DFT results

Task: estimate the HSE06 result for BaMgO2 [P4/nmm] (at 8 GPa).
Answer: unit-cell parameter a 3.849 Å, unit cell dimension c 7.562 Å, ρ_calc 5.739 g/cm^3, average nearest-neighbour interatomic distance 2.133 Å, shortest bond length from Mg to its first coordination sphere 1.984 Å and first-shell Mg bond distance (max.) 2.018 Å

Task: estimate the r2SCAN result for AlZn3 [R-3m] (remark: doubtful: the k-mesh, or the interpolation on it, may be too coarse).
Answer: unit-cell parameter a 5.583 Å and unit cell dimension c 6.610 Å

Q: What does HSE06+D3 give for ZrBr4 [P2/c]?
A: The unit-cell parameter a is 6.887 Å, the cell length b is 8.063 Å, the unit cell dimension c is 6.617 Å, the ρ_calc is 3.909 g/cm^3, the average nearest-neighbour interatomic distance is 2.543 Å and the angle β between the conventional lattice vectors a and c is 108.2 degrees.
When ZrBr4 (cubic, Pa-3) is measured, the density is 3.98 g/cm³ (298 K).

Q: What does r2SCAN give for Sc3Sb2S [P-3m1]?
A: The unit-cell parameter a is 3.982 Å, the unit cell dimension c is 9.909 Å, the ρ_calc is 5.010 g/cm^3 and the average nearest-neighbour interatomic distance is 2.801 Å.

Task: estimate the HSE06+D3 result for S [C222_1] (+0.75% biaxial strain in the (001) plane).
Answer: unit-cell parameter a 5.463 Å, cell length b 8.574 Å, unit cell dimension c 4.841 Å, ρ_calc 1.878 g/cm^3, average nearest-neighbour interatomic distance 2.005 Å and shortest bond length from S to its first coordination sphere 2.005 Å
When unstrained S (octahedral (orthorhombic), Fddd) is measured, the density is 2.07 g/cm³ (273 K).

Q: What does r2SCAN+D3(BJ) give for SnF4 [I-43m] (at 6 GPa)?
A: The unit-cell parameter a is 4.848 Å and the ρ_calc is 5.674 g/cm^3.
In experiments on SnF4 (I4/mmm) at ambient pressure, the density is 4.78 g/cm³ (292 K).

Task: estimate the HSE06 result for LaAgCdP2 [P3m1].
Answer: unit-cell parameter a 4.307 Å, unit cell dimension c 6.999 Å, ρ_calc 6.219 g/cm^3 and average nearest-neighbour interatomic distance 2.703 Å

Q: What does r2SCAN give for Rb2Ca2SbBi [P4mm]?
A: The unit-cell parameter a is 5.424 Å, the unit cell dimension c is 8.577 Å, the ρ_calc is 3.829 g/cm^3, the average nearest-neighbour interatomic distance is 3.377 Å, the shortest bond length from Rb to its first coordination sphere is 3.759 Å and the first-shell Rb bond distance (max.) is 4.819 Å.

Task: estimate the r2SCAN result for SnGe4SSe4 [R3m] (-1% uniaxial strain along [0001]).
Answer: unit-cell parameter a 3.943 Å, unit cell dimension c 53.55 Å, ρ_calc 5.231 g/cm^3, average nearest-neighbour interatomic distance 2.644 Å, shortest bond length from Se to its first coordination sphere 2.635 Å and first-shell Se bond distance (max.) 3.155 Å

Task: estimate the r2SCAN result for Y2In2S [R-3m] (+2% biaxial strain in the (0001) plane).
Answer: unit-cell parameter a 3.815 Å, unit cell dimension c 32.43 Å, ρ_calc 5.356 g/cm^3, average nearest-neighbour interatomic distance 2.755 Å, shortest bond length from Y to its first coordination sphere 2.720 Å and first-shell Y bond distance (max.) 2.720 Å

Task: estimate the r2SCAN result for InSb [Cmcm] (+1.2% biaxial strain in the (010) plane).
Answer: unit-cell parameter a 6.148 Å, cell length b 6.118 Å, unit cell dimension c 18.64 Å, ρ_calc 6.723 g/cm^3, average nearest-neighbour interatomic distance 2.967 Å and first-shell Sb bond distance (max.) 4.145 Å
Measurements on unstrained InSb (zinc blende, F-43m) find a density of 5.789 g/cm³.

Q: What does r2SCAN give for Cd6SSeTe4 [P3m1]?
A: The unit-cell parameter a is 4.510 Å, the unit cell dimension c is 22.09 Å, the ρ_calc is 5.532 g/cm^3 and the average nearest-neighbour interatomic distance is 2.730 Å.